We ran r²SCAN on BaSr5ZrO8 (space group Immm) and found that its elastic Debye temperature is 423.3 K.